1. bond scission of adsorbed CH3CH2CH2 that gives CH3CHCH2* and H* on ruthenium (10-15): harmonic transition-state theory on r2SCAN+rVV10//rev-vdW-DF2 (remark: the same calculation in rev-vdW-DF2 missed its lab check on barriers) log10 of the forward rate constant in s⁻¹ (200 °C) 12.9, log10 of the forward rate constant in s⁻¹ (300 °C) 12.9, log10 of the forward rate constant in s⁻¹ (400 °C) 12.9, log10 of the backward rate constant in s⁻¹ (300 °C, per site at unit coverages) 6.3
2. bond scission of adsorbed RhF2 that gives RhF* and F* on rhodium (111): harmonic transition-state theory on r2SCAN+rVV10//rev-vdW-DF2 (remark: the same calculation in rev-vdW-DF2 missed its lab check on barriers; no saddle, as the path falls straight to the products; the slab's lower magnetic state isn't used) log10 of the forward rate constant in s⁻¹ (200 °C) 7.4, log10 of the forward rate constant in s⁻¹ (300 °C) 8.5, log10 of the forward rate constant in s⁻¹ (400 °C) 9.3, log10 of the backward rate constant in s⁻¹ (300 °C, per site at unit coverages) 10.4